| Compound | System | Method | Remark | Shortest Re-H distance (center to ligand) [Å] | Longest Re-H distance (center to ligand) [Å] | Smallest H-Re-H angle [degrees] | Largest H-Re-H angle [degrees] |
|---|---|---|---|---|---|---|---|
| gaseous ReH3 | name: rhenium trihydride | ωB97X-D3(BJ) | a ground state's spin is unsure | 1.680 | 1.770 | 83 | 139 |